Formula; Theory; Result
oxygen on a monolayer of Ag on Ru(0001) at +3.3% strain; the mean of r²SCAN and BEEF-vdW; "O adsorption energy at 1/4 ML -0.25 eV; energy of swapping the top two layers under oxygen -0.12 eV/atom"
oxygen on a monolayer of Co on Ni(111) at +1% strain; BEEF-vdW (VASP); O adsorption energy at 1/4 ML -2.52 eV
oxygen on a monolayer of Pd on Ir(111); the mean of r²SCAN and BEEF-vdW; "O adsorption energy at 1/4 ML -1.03 eV; O adsorption energy from 1/4 to 1/2 ML -0.34 eV; change in work function at 1/4 ML 0.84 eV; upright O vibration at 1/4 ML 460 cm⁻¹; energy of swapping the top two layers under oxygen 0.035 eV/atom"
atomic oxygen on the Pt monolayer supported on Ag/Au(111); HSE06 (our DFT code, free layers: 3, k points: 12, layers: 6); "O adsorption energy at 1/4 ML -1.55 eV; O adsorption energy from 1/4 to 1/2 ML -0.73 eV; change in work function at 1/4 ML -0.17 eV"
atomic oxygen on the Mo monolayer supported on Rh/Os(0001); r²SCAN (VASP); "O adsorption energy at 1/4 ML -4.37 eV; O adsorption energy from 1/4 to 1/2 ML -4.38 eV; O adsorption energy from 1/2 to 1 ML -3.79 eV"
oxygen on the (0001) face of zinc; r²SCAN (our DFT code, four layers); "O adsorption energy at 1/4 ML -1.87 eV; O adsorption energy from 1/4 to 1/2 ML -1.52 eV"
oxygen on a -1.3% strained osmium (0001) surface with a layer of ruthenium just beneath the top atomic layer; the mean of r²SCAN and BEEF-vdW; "O adsorption energy at 1/4 ML -2.51 eV; O adsorption energy from 1/4 to 1/2 ML -2.08 eV; O adsorption energy from 1/2 to 1 ML -1.37 eV; change in work function at 1/4 ML 0.02 eV; upright O vibration at 1/4 ML 518 cm⁻¹; energy of swapping the top two layers under oxygen -0.11 eV/atom"
O/Mo(110) at +6% strain; PET-MAD (a learned potential); "O adsorption energy at 1/4 ML -5.07 eV; O adsorption energy from 1/4 to 1/2 ML -4.90 eV; O adsorption energy from 1/2 to 1 ML -4.36 eV; upright O vibration at 1/4 ML 426 cm⁻¹"
oxygen on Pt(111) at +1% strain; r²SCAN (our DFT code, four layers); "O adsorption energy at 1/4 ML -1.33 eV; change in work function at 1/4 ML 0.11 eV"
O/V(110) at -3% strain; the mean of r²SCAN and BEEF-vdW; "O adsorption energy at 1/4 ML -5.04 eV; O adsorption energy from 1/4 to 1/2 ML -4.29 eV; O adsorption energy from 1/2 to 1 ML -3.18 eV; change in work function at 1/4 ML -0.25 eV; upright O vibration at 1/4 ML 510 cm⁻¹; energy of swapping the top two layers under oxygen 0.00 eV/atom"
oxygen on a monolayer of Re on Os on Pt(111) at +2% strain; the mean of r²SCAN and BEEF-vdW; "O adsorption energy at 1/4 ML -3.72 eV; O adsorption energy from 1/4 to 1/2 ML -3.60 eV; O adsorption energy from 1/2 to 1 ML -3.28 eV; change in work function at 1/4 ML -0.10 eV; energy of swapping the top two layers under oxygen 0.18 eV/atom"
oxygen on Zn_ML/Os(0001); PET-MAD (a learned potential); "O adsorption energy at 1/4 ML -3.19 eV; O adsorption energy from 1/4 to 1/2 ML -2.92 eV; O adsorption energy from 1/2 to 1 ML -0.64 eV; upright O vibration at 1/4 ML 385 cm⁻¹"
O/Ir(111) at -1.4% strain; the mean of r²SCAN and BEEF-vdW; "O adsorption energy at 1/4 ML -1.51 eV; upright O vibration at 1/4 ML 505 cm⁻¹; energy of swapping the top two layers under oxygen 0.00 eV/atom"
O* on +2.2%-strained Pd/Pd/Pt(111); BEEF-vdW (VASP); "O adsorption energy at 1/4 ML -1.15 eV; O adsorption energy from 1/4 to 1/2 ML -0.71 eV; O adsorption energy from 1/2 to 1 ML 0.25 eV"
chemisorbed O on 1 ML Pt/Ir(111) strained by +4.9%; the mean of r²SCAN and BEEF-vdW; "O adsorption energy at 1/4 ML -1.02 eV; O adsorption energy from 1/4 to 1/2 ML -0.67 eV; energy of swapping the top two layers under oxygen -0.007 eV/atom"
O/Re(0001) at +9% strain; BEEF-vdW (VASP); "O adsorption energy at 1/4 ML -3.66 eV; O adsorption energy from 1/4 to 1/2 ML -3.53 eV; O adsorption energy from 1/2 to 1 ML -3.12 eV"
oxygen on a monolayer of Re on Ir(111) at +2% strain; the mean of r²SCAN and BEEF-vdW; "O adsorption energy at 1/4 ML -3.55 eV; O adsorption energy from 1/4 to 1/2 ML -3.42 eV; O adsorption energy from 1/2 to 1 ML -3.11 eV; change in work function at 1/4 ML -0.07 eV; upright O vibration at 1/4 ML 524 cm⁻¹; energy of swapping the top two layers under oxygen 0.33 eV/atom"
oxygen on Zn_ML/Re(0001); r²SCAN (VASP, free layers: 3, k points: 16, layers: 7); "O adsorption energy at 1/4 ML -2.22 eV; change in work function at 1/4 ML 0.49 eV"
O/Cu(111) at +9% strain; r²SCAN (VASP, four layers); "O adsorption energy at 1/4 ML -2.21 eV; O adsorption energy from 1/4 to 1/2 ML -1.13 eV"
oxygen on Rh_ML/Ag(111); RPA (VASP, k points: 12); O adsorption energy at 1/4 ML -2.69 eV
O/Tc(0001) at +0.5% strain; the mean of r²SCAN and BEEF-vdW; "O adsorption energy at 1/4 ML -3.64 eV; change in work function at 1/4 ML 0.32 eV; energy of swapping the top two layers under oxygen 0.00 eV/atom"
oxygen on the (110) face of tantalum; r²SCAN (VASP, free layers: 2, k points: 12, layers: 4); "O adsorption energy at 1/4 ML -5.25 eV; O adsorption energy from 1/4 to 1/2 ML -5.07 eV; O adsorption energy from 1/2 to 1 ML -4.23 eV"
chemisorbed O on 1 ML Re/Os(0001) strained by +3%; r²SCAN (VASP, free layers: 2, k points: 12, layers: 4); "O adsorption energy at 1/4 ML -3.87 eV; change in work function at 1/4 ML -0.09 eV"
chemisorbed O on 1 ML Mo/W(110) strained by +6%; the mean of r²SCAN and BEEF-vdW; "O adsorption energy at 1/4 ML -4.33 eV; upright O vibration at 1/4 ML 425 cm⁻¹; energy of swapping the top two layers under oxygen 0.13 eV/atom"
oxygen on a monolayer of Ir on Pt on Pd(111); r²SCAN (VASP, free layers: 2, k points: 16, layers: 4); O adsorption energy at 1/4 ML -2.28 eV
oxygen on Ru_ML/Rh(111); r²SCAN (VASP, four layers); "O adsorption energy at 1/4 ML -3.02 eV; upright O vibration at 1/4 ML 503 cm⁻¹"
O/Co(0001) at +1% strain; the mean of r²SCAN and BEEF-vdW; "O adsorption energy at 1/4 ML -2.64 eV; O adsorption energy from 1/4 to 1/2 ML -1.78 eV; O adsorption energy from 1/2 to 1 ML -0.95 eV; change in work function at 1/4 ML 0.66 eV; upright O vibration at 1/4 ML 492 cm⁻¹; energy of swapping the top two layers under oxygen 0.00 eV/atom"
oxygen on a monolayer of Ti on Ir on Pt(111) at +0.6% strain; RPA (GPAW); O adsorption energy at 1/4 ML -6.24 eV
oxygen on a monolayer of Al on Rh(111); the mean of r²SCAN and BEEF-vdW; "O adsorption energy at 1/4 ML -4.72 eV; O adsorption energy from 1/4 to 1/2 ML -4.60 eV; O adsorption energy from 1/2 to 1 ML -4.73 eV; change in work function at 1/4 ML 0.29 eV; upright O vibration at 1/4 ML 481 cm⁻¹; energy of swapping the top two layers under oxygen 1.0 eV/atom"
O* on +4%-strained Pt/Pt/Zn(0001); the mean of r²SCAN and BEEF-vdW; "O adsorption energy at 1/4 ML -0.89 eV; O adsorption energy from 1/4 to 1/2 ML 0.02 eV; O adsorption energy from 1/2 to 1 ML 1.14 eV; change in work function at 1/4 ML 0.02 eV; upright O vibration at 1/4 ML 486 cm⁻¹; energy of swapping the top two layers under oxygen 0.00 eV/atom"
oxygen on a monolayer of Rh on Os(0001) at +3% strain; HSE06 (our DFT code, free layers: 2, k points: 12, layers: 4); "O adsorption energy at 1/4 ML -1.80 eV; change in work function at 1/4 ML 0.52 eV"
oxygen on Tc_ML/Ir(111); r²SCAN (VASP, free layers: 2, k points: 12, layers: 4); "O adsorption energy at 1/4 ML -3.90 eV; O adsorption energy from 1/4 to 1/2 ML -3.58 eV; O adsorption energy from 1/2 to 1 ML -3.18 eV"